1. an isolated pair of neutral Ni and Se atoms, lowest electronic state found, head-on collision, by centre-of-mass energy: scalar-relativistic Hartree-Fock (remark: not checked against measurements) distance of closest approach (at 1000 eV) 0.570 Å, distance of closest approach (at 3000 eV) 0.396 Å
2. isolated neutral Zn–Y atom pair, lowest electronic state found, head-on collision, vs. center-of-mass energy: scalar-relativistic Hartree-Fock (remark: not checked against measurements) distance of closest approach (at 1000 eV) 0.608 Å, distance of closest approach (at 3000 eV) 0.4248 Å
3. isolated neutral Ga–Ag atom pair, lowest electronic state found, head-on collision, vs. center-of-mass energy: scalar-relativistic LDA (remark: not checked against measurements) distance of closest approach (at 1 eV) 1.803 Å, distance of closest approach (at 3 eV) 1.718 Å, distance of closest approach (at 10 eV) 1.553 Å, distance of closest approach (at 30 eV) 1.349 Å, distance of closest approach (at 100 eV) 1.101 Å, distance of closest approach (at 300 eV) 0.864 Å
4. an isolated pair of neutral Si and As atoms, lowest electronic state found, head-on collision, by centre-of-mass energy: scalar-relativistic CCSD(T) (remark: not checked against measurements) distance of closest approach (at 1 eV) 1.648 Å, distance of closest approach (at 3 eV) 1.580 Å, distance of closest approach (at 10 eV) 1.431 Å, distance of closest approach (at 30 eV) 1.217 Å, distance of closest approach (at 100 eV) 0.931 Å, distance of closest approach (at 300 eV) 0.702 Å
5. isolated neutral Sr–Sb atom pair, lowest electronic state found, head-on collision, vs. center-of-mass energy: scalar-relativistic ωB97M-V (remark: not checked against measurements) distance of closest approach (at 1 eV) 2.367 Å, distance of closest approach (at 3 eV) 2.163 Å, distance of closest approach (at 10 eV) 1.868 Å, distance of closest approach (at 30 eV) 1.563 Å, distance of closest approach (at 100 eV) 1.233 Å, distance of closest approach (at 300 eV) 0.949 Å
6. an isolated pair of neutral Ti and Ni atoms, lowest electronic state found, head-on collision, by centre-of-mass energy: scalar-relativistic LDA (remark: not checked against measurements) distance of closest approach (at 1 eV) 1.421 Å, distance of closest approach (at 3 eV) 1.370 Å, distance of closest approach (at 10 eV) 1.260 Å, distance of closest approach (at 30 eV) 1.108 Å, distance of closest approach (at 100 eV) 0.897 Å, distance of closest approach (at 300 eV) 0.697 Å
7. isolated neutral Ti–V atom pair, lowest electronic state found, head-on collision, vs. center-of-mass energy: scalar-relativistic LDA (remark: not checked against measurements) distance of closest approach (at 1000 eV) 0.4931 Å, distance of closest approach (at 3000 eV) 0.3307 Å
8. an isolated pair of neutral Nb and Cd atoms, lowest electronic state found, head-on collision, by centre-of-mass energy: scalar-relativistic MP2 (remark: not checked against measurements; less sure, as one determinant describes the pair poorly) distance of closest approach (at 1 eV) 2.240 Å
9. isolated neutral Ca–Pt atom pair, lowest electronic state found, head-on collision, vs. center-of-mass energy: scalar-relativistic PBE0 (remark: not checked against measurements) distance of closest approach (at 300 eV) 0.852 Å, distance of closest approach (at 1000 eV) 0.627 Å, distance of closest approach (at 3000 eV) 0.4445 Å
10. isolated neutral Cr–Tl atom pair, lowest electronic state found, head-on collision, vs. center-of-mass energy: scalar-relativistic ωB97M-V (remark: not checked against measurements) distance of closest approach (at 300 eV) 0.887 Å, distance of closest approach (at 1000 eV) 0.654 Å, distance of closest approach (at 3000 eV) 0.4706 Å
11. an isolated pair of neutral B and W atoms, lowest electronic state found, head-on collision, by centre-of-mass energy: scalar-relativistic ωB97M-V (remark: not checked against measurements) distance of closest approach (at 1000 eV) 0.4153 Å, distance of closest approach (at 3000 eV) 0.271 Å
12. isolated neutral Ar–Tc atom pair, lowest electronic state found, head-on collision, vs. center-of-mass energy: scalar-relativistic LDA (remark: not checked against measurements) distance of closest approach (at 1000 eV) 0.559 Å, distance of closest approach (at 3000 eV) 0.3825 Å